1. MgBe2S3 in Cc, no. 9, at 300 kelvin: DFT (r2SCAN) frequency below which heat is carried (50%) 78 cm-1, frequency below which heat is carried (90%) 227 cm-1
2. KNaEuNbO5 in P4/nmm, at 300 K: DFT (r2SCAN) frequency below which heat is carried (50%) 48 cm-1, frequency below which heat is carried (90%) 252 cm-1
3. CsMnS3 in P-1, no. 2, at 300 kelvin: r2SCAN+rVV10 frequency below which heat is carried (50%) 31 cm-1, frequency below which heat is carried (90%) 172 cm-1
4. MgMn2SnO6 in R3, no. 146, at 300 kelvin: r2SCAN+U frequency below which heat is carried (50%) 70 cm-1, frequency below which heat is carried (90%) 159 cm-1
5. Ba4TeSe3 in Pmmm, at 600 K: r2SCAN+rVV10 frequency below which heat is carried (50%) 44 cm-1, frequency below which heat is carried (90%) 85 cm-1
6. chromium uranate in Pbcn, no. 60, at 300 kelvin: r2SCAN+U frequency below which heat is carried (50%) 65 cm-1, frequency below which heat is carried (90%) 174 cm-1
7. YCuO3 in Pnma, no. 62, at 300 kelvin: DFT (r2SCAN) frequency below which heat is carried (50%) 80 cm-1, frequency below which heat is carried (90%) 207 cm-1
8. Gd2CF2 in P-3m1, no. 164, at 300 kelvin: DFT (r2SCAN) frequency below which heat is carried (50%) 65 cm-1, frequency below which heat is carried (90%) 202 cm-1
9. barium tetragermanate in P321, no. 150, at 300 kelvin: DFT (r2SCAN) frequency below which heat is carried (50%) 59 cm-1, frequency below which heat is carried (90%) 280 cm-1
10. Cu2RhF6 in Pnnm, no. 58, at 300 kelvin: DFT (r2SCAN) frequency below which heat is carried (50%) 47 cm-1, frequency below which heat is carried (90%) 116 cm-1
11. V2P4S13 in P-1, at 300 K: r2SCAN+rVV10 frequency below which heat is carried (50%) 31 cm-1, frequency below which heat is carried (90%) 136 cm-1
12. LiSrN in P42/mmc, no. 131, at 300 kelvin: DFT (r2SCAN) frequency below which heat is carried (50%) 83 cm-1, frequency below which heat is carried (90%) 276 cm-1
13. beta-cobalt(II) sulfate, at 600 kelvin: r2SCAN+U frequency below which heat is carried (50%) 71 cm-1, frequency below which heat is carried (90%) 277 cm-1
14. Pd2In in Pnma, at 300 K: DFT (r2SCAN) frequency below which heat is carried (50%) 52 cm-1, frequency below which heat is carried (90%) 131 cm-1
15. CuCr4GeS8 in F-43m, no. 216, at 600 kelvin: DFT (r2SCAN) frequency below which heat is carried (50%) 59 cm-1, frequency below which heat is carried (90%) 159 cm-1
16. MnSn2Te4 in C2/m, no. 12, at 300 kelvin: r2SCAN+rVV10 frequency below which heat is carried (50%) 28 cm-1, frequency below which heat is carried (90%) 69 cm-1